Computed values

We ran HSEsol on the (11-20) surface of Ru2IrCo (P-6m2) (5.3 Å film) and found that its calculated band gap is 0.00 eV.